Calculated properties

hexagonal Au2 In1 Sn2 [P6₃/mmc] by DFT-PBEsol -> formation energy per atom -0.2 eV/atom
rhombohedral S3 Se1 Ti1 W1 [R3m] by HSE06+D3(BJ) -> formation energy per atom -1.1 eV/atom
CrHfCN [R3m] by PET-OMat-S (machine-learned potential) (remark: not the ground state) -> formation energy per atom -0.8 eV/atom
cubic Co1 Si1 Ti1 [F4̄3m] by r2SCAN+rVV10 -> formation energy per atom -0.5 eV/atom
rhombohedral Al3 Ga1 P7 Sc3 [R3m] by DFT-r2SCAN -> formation energy per atom -0.8 eV/atom
trigonal Ca3 O9 Sc2 Zr1 [P3̄m1] by DFT-PBEsol -> formation energy per atom -2.9 eV/atom
tetragonal Ag1 Li1 Na2 O2 [I4/mmm] by DFT-PBEsol -> formation energy per atom -1.1 eV/atom
orthorhombic Al4 As4 B1 P1 [Imm2] by TPSS (remark: doubtful: it includes the strain energy of another functional's geometry) -> formation energy per atom -0.3 eV/atom
hexagonal Fe1 N1 Ti2 [P6₃/mmc] by TM (remark: doubtful) -> formation energy per atom -0.9 eV/atom
Ge2Zn2STe3 [P4/mmm] by DFT-r2SCAN -> formation energy per atom -0.2 eV/atom
tetragonal Cs1 Sn1 Te2 [I4/mcm] by DFT-r2SCAN -> formation energy per atom -0.7 eV/atom
orthorhombic Al1 Ca8 Cd1 Li6 [Cmmm] by SevenNet-l3i5 (machine-learned potential) -> formation energy per atom -0.1 eV/atom
Sc2S2Se [Immm] by DFT-r2SCAN -> formation energy per atom -2.1 eV/atom
In3AlN2As2 [Pmm2] by DFT-r2SCAN -> formation energy per atom -0.2 eV/atom
orthorhombic In2 Ir2 Mg1 Ni1 Zr3 [Amm2] by DFT (LDA) -> formation energy per atom -0.6 eV/atom
monoclinic Cd1 Ge1 Rb4 Sn1 Zn1 [Cm], Cm site ordering, fraction of unlike pairs = 67% by PET-OMat-S (machine-learned potential) -> formation energy per atom -0.2 eV/atom